Simulation summary

formula	system	method	remark	base-10 logarithm of the per-bond Eyring rate in s⁻¹ at 80 °C and an etchant concentration of 1 mol L⁻¹
Si–H oxidation in SiH(SiH3)2–H (Si cluster model) by HOCl(aq)	one-step oxidation, [etchant] = 1 M, 3 extra explicit H2O	LC-ωPBE-D3(BJ)/SMD//B3LYP-D4	this method missed its lab check; the change with temperature is unreliable; B3LYP-D4 and ωB97M-V disagree, so the saddle may be misplaced	-14.0